Compound; Symmetry; System; experiment; Method; Remark; Result
niggliite (PtSn); -; at 4 GPa; -; DFT (PBEsol); -; "density of electronic states g(E) within roughly 0.2 eV on either side of the Fermi level 0.352 states/eV per atom; mean magnitude of the group velocity on the Fermi surface 9.915 10⁵ m/s; Voigt–Reuss–Hill shear modulus 48.86 GPa; aggregate Young's modulus Y (VRH) 133.6 GPa; elastic stiffness constant C11 205.7 GPa; elastic stiffness constant C12 160.7 GPa"
barium gallium hydride (BaGa2H2); P-3m1, No. 164; -; -; LAK; -; density of electronic states g(E) within roughly 0.2 eV on either side of the Fermi level 0.033 states/eV per atom
mercury zinc arsenide (HgZnAs); F-43m, No. 216; -; -; LAK; -; "density of electronic states g(E) within roughly 0.2 eV on either side of the Fermi level 0.550 states/eV per atom; mean magnitude of the group velocity on the Fermi surface 7.084 10⁵ m/s"
B2 IrAl; -; -; -; r2SCAN meta-GGA; doubtful; "density of electronic states g(E) within roughly 0.2 eV on either side of the Fermi level 0.206 states/eV per atom; mean magnitude of the group velocity on the Fermi surface 4.228 10⁵ m/s"
RuIrGeTi; P4mm, No. 99; -; -; DFT (PBEsol); -; "density of electronic states g(E) within roughly 0.2 eV on either side of the Fermi level 0.763 states/eV per atom; mean magnitude of the group velocity on the Fermi surface 2.636 10⁵ m/s; polarization-averaged intraband plasma energy 3.681 eV; in-plane Drude plasma frequency 4.192 eV; c-axis unscreened plasma energy 2.347 eV; bulk resistivity × MFP, directional mean 11.71 10⁻¹⁶ Ω m²"
lanthanum gold boride (LaAu2B2); I4/mmm, No. 139; -; -; optB88-vdW; -; density of electronic states g(E) within roughly 0.2 eV on either side of the Fermi level 0.297 states/eV per atom
B2 LiMg; -; -; -; LAK; -; "density of electronic states g(E) within roughly 0.2 eV on either side of the Fermi level 0.383 states/eV per atom; mean magnitude of the group velocity on the Fermi surface 9.931 10⁵ m/s"
elemental gallium-I; -; +1% uniaxial strain along [100], other dimensions held; -; revPBE+D3(BJ); -; "density of electronic states g(E) within roughly 0.2 eV on either side of the Fermi level 0.217 states/eV per atom; mean magnitude of the group velocity on the Fermi surface 7.912 10⁵ m/s; σ_uniaxial (tensile > 0) 0.691 GPa"
beta-Sn; I41/amd; -1% biaxial strain in the (001) plane; -; DFT (PBEsol); -; "density of electronic states g(E) within roughly 0.2 eV on either side of the Fermi level 0.457 states/eV per atom; mean magnitude of the group velocity on the Fermi surface 12.97 10⁵ m/s; polarization-averaged intraband plasma energy 9.146 eV; in-plane Drude plasma frequency 9.429 eV; c-axis unscreened plasma energy 8.553 eV; bulk resistivity × MFP, directional mean 8.271 10⁻¹⁶ Ω m²"
fcc calcium metal; Fm-3m, No. 225; -1% biaxial strain in the (111) plane; -; AM05; -; "density of electronic states g(E) within roughly 0.2 eV on either side of the Fermi level 1.270 states/eV per atom; mean magnitude of the group velocity on the Fermi surface 3.641 10⁵ m/s; polarization-averaged intraband plasma energy 4.040 eV; in-plane Drude plasma frequency 4.072 eV; c-axis unscreened plasma energy 3.976 eV; bulk resistivity × MFP, directional mean 11.74 10⁻¹⁶ Ω m²"
LaTe; Fm-3m; on the lattice of InTe; -; PBE+D3(BJ); -; "density of electronic states g(E) within roughly 0.2 eV on either side of the Fermi level 0.519 states/eV per atom; mean magnitude of the group velocity on the Fermi surface 8.873 10⁵ m/s"
hafnium molybdenum carbide (HfMoC); P3m1, No. 156; -; -; DFT (PBE); -; "density of electronic states g(E) within roughly 0.2 eV on either side of the Fermi level 0.660 states/eV per atom; mean magnitude of the group velocity on the Fermi surface 2.181 10⁵ m/s"
Pt-Rh-Cu compound PtRhCu2; I-4m2, No. 119; -; -; DFT-LDA; -; "density of electronic states g(E) within roughly 0.2 eV on either side of the Fermi level 1.320 states/eV per atom; mean magnitude of the group velocity on the Fermi surface 1.909 10⁵ m/s; largest on-site spin moment 0.000 Bohr magnetons"
hcp Ag; P63/mmc; +3% uniaxial strain along [1-100]; unstrained Ag (Fm-3m): plasma energy 9.2 eV (Drude fit with constant interband permittivity); PBE+rVV10L; -; "density of electronic states g(E) within roughly 0.2 eV on either side of the Fermi level 0.285 states/eV per atom; mean magnitude of the group velocity on the Fermi surface 13.02 10⁵ m/s; polarization-averaged intraband plasma energy 9.017 eV; bulk resistivity × MFP, directional mean 8.390 10⁻¹⁶ Ω m²"
rock-salt tantalum(IV) carbide; Fm-3m, No. 225; at 5 GPa; -; TPSS; -; "density of electronic states g(E) within roughly 0.2 eV on either side of the Fermi level 0.310 states/eV per atom; mean magnitude of the group velocity on the Fermi surface 9.704 10⁵ m/s"
niobium germanide (NbGe3); I4/mmm, No. 139; -; -; DFT (PBE); -; "density of electronic states g(E) within roughly 0.2 eV on either side of the Fermi level 0.754 states/eV per atom; mean magnitude of the group velocity on the Fermi surface 4.857 10⁵ m/s"